DFT results

RPA@PBEsol predicts that ZrPt2Ni (P4/mmm, no. 123) (remark: doubtful: it includes the strain energy of another functional's geometry) has a formation enthalpy of -0.92 eV atom⁻¹.